## Cu₃O₄Y in Pm3̄n
r2SCAN+U results
mean Bader atomic volume of yttrium: 11.9 Å³
mean Bader atomic volume of copper: 10.7 Å³
mean Bader atomic volume of oxygen: 11.1 Å³

## Sr2AgAu6Ga in C2/m
r²SCAN results
free-carrier plasma frequency: 4.13 eV
square root of the mean-square Fermi velocity: 7.05 ×10⁵ m/s
electrical resistivity times electron MFP: 21.1 ×10⁻¹⁶ Ω m²
minimum plasma frequency: 3.23 eV
ω_p,max: 4.70 eV
ρλ product along the best axis: 16.7 ×10⁻¹⁶ Ω m²

## MgPd₄ScSn₂ in R3̄m
r²SCAN results
closest Pd–Sn contact distance: 2.79 Å
closest Mg–Pd contact distance: 2.80 Å
closest Sc–Pd contact distance: 2.82 Å

## PdPtRh in P3m1
r²SCAN results
450 nm reflectance: 71 %
550 nm reflectance: 76 %
633 nm reflectance: 78 %
650 nm reflectance: 78 %

## Fe₄GaV₃ in R3̄m
r²SCAN results
mean Bader atomic volume of vanadium: 10.4 Å³
mean Bader atomic volume of iron: 13.8 Å³
mean Bader atomic volume of gallium: 14.1 Å³

## V2Pt9Al in P4/mmm
r2SCAN + spin-orbit coupling results
MAE density: 2.33 MJ/m³
E_MAE: 1.3 meV per magnetic atom

## ordered Sr₀.₅Ca₀.₅ in P4/mmm
r²SCAN results
V_zz at the Sr nucleus: -0.75 ×10²¹ V/m²
electric field gradient asymmetry η at the strontium nucleus: 0.00
magnitude of C_Q(Sr): 5.52 MHz
Sr NQR frequency ν_NQR (highest line): 0.921 MHz
V_zz at the Ca nucleus: 0.10 ×10²¹ V/m²
electric field gradient asymmetry η at the calcium nucleus: 0.00

## Pt₂Rh₂Ti₃ in C2/m
r²SCAN results
imaginary part of the interband dielectric function at 0.5 eV: 55
imaginary part of the interband dielectric function at 0.75 eV: 46
imaginary part of the interband dielectric function at 1 eV: 44
imaginary part of the interband dielectric function at 1.25 eV: 32
imaginary part of the interband dielectric function at 1.5 eV: 27
imaginary part of the interband dielectric function at 2 eV: 27

## Br₆Fr₂Pu in P3̄m1
r2SCAN+rVV10 results
E_above_hull: 6 meV per atom
volumetric mass density: 5.81 g/cm^3
ΔE_f with SOC: -1.890 eV atom⁻¹

## RbEuBr3 in I4/mcm
r2SCAN+rVV10 shifted to the HSE06 gap results
static index of refraction (electronic only): 1.69
clamped-ion dielectric permittivity ε(∞): 2.85
refractive index at 589 nm: 1.73
Δn (long-wavelength limit): 0.010
double refraction for 589 nm light: 0.013
Abbe number (ν_d): 23

## FeNiZn₂ in P4/mmm
r²SCAN results
magnetic moment per atom: 0.6 μB/atom

## CsHPd in Cmcm
r2SCAN+rVV10 shifted to the HSE06 gap results
index of refraction for a-polarized light (589 nm): 2.39
refractive index along the b axis at 589 nm: 2.38
refractive index for 589 nm light polarised parallel to the c-axis: 3.04

## As₂La₆Pt in P6̄2m
r2SCAN+rVV10 results
5d orbital population per La atom (occupied states): 2.2
band center ε_5d − E_F of occupied La states: -1.71 eV
4f orbital population per La atom (occupied states): 0.2
band center ε_4f − E_F of occupied La states: -1.47 eV
5d orbital population per Pt atom (occupied states): 8.8
band center ε_5d − E_F of occupied Pt states: -3.65 eV

## K₂O₇Zn₆ in P4₂/mnm
HSE06 results
calculated direct band gap: 2.56 eV
calculated band gap including spin-orbit coupling: 2.56 eV

## Cu13CrSi3S16 in P-43n
HSE06 results
calculated band gap: 0.0 eV

## Br₆HgKSc in P3̄1c
r2SCAN+rVV10 results
enthalpy of formation: -1.5 eV atom⁻¹

## Rb2ReBr4F2 in C2/m
r2SCAN+rVV10 shifted to the HSE06 gap results
n(589 nm) nearly ⊥ bc: 1.69
refractive index at 589 nm at 14° to the c axis: 1.94
refractive index at 589 nm for light polarized at 11° to b: 1.95

## Mg₃N₆TiZr₂ in C2/m
r²SCAN results
b-axis electron effective mass: 0.35 m₀
effective electron mass at 5° to the c direction: 0.41 m₀
effective electron mass at 5° to the a* axis: 0.90 m₀

## Cl₆HgPu in C2/m
r2SCAN+rVV10 results
conduction-band effective mass at 9° from [101̄]: 4.5 m₀
conduction-band effective mass at 9° from [101]: 8.3 m₀

## Th2BeSiC in P21/m
r²SCAN results
mean imaginary part of the interband dielectric function from 800 to 2500 nm: 31

## YScCr2O6 in R3
r2SCAN+U results
2p orbital population per O atom (occupied states): 5.0
occupied O 2p band centre relative to the VBM: -3.24 eV

## K2Y2NpS6 in C2/m
r2SCAN+rVV10 results
E_above_hull: 15 meV per atom
cohesive energy per atom: 5.18 eV atom⁻¹
volumetric mass density: 3.72 g/cm^3
ΔE_f with SOC: -2.092 eV atom⁻¹

## Rb2HfO2(OH)2 in C2/m
r2SCAN shifted to the HSE06 gap results
direct optical absorption onset E_onset at 1 μm⁻¹: 5.85 eV
calculated excess of the optical onset over the energy gap: 0.36 eV
direct optical absorption onset E_onset at 10 μm⁻¹: 6.36 eV
α at 589 nm (direct transitions only): 0.00 per μm
ideal PCE at 0.5 μm absorber thickness (direct transitions only): 0.0 %

## Au₂GaLaZn in I4̄m2
r²SCAN results
remark: metallic, and in good metals electrons carry most of the heat
B/G ratio: 6.38
longitudinal sound velocity: 3.35 km s⁻¹
shear-wave speed c_s: 1.20 km s⁻¹
average sound speed v_avg: 1.37 km s⁻¹
Debye temperature θ_D: 148 K
amorphous limit of the lattice thermal conductivity: 0.42 W/(m K)